Calculated properties

We ran r2SCAN+U on the (110) facet of orthorhombic Rh2TeO6 (Pnnm, No. 58) and found that its ionization energy is 6.4 eV.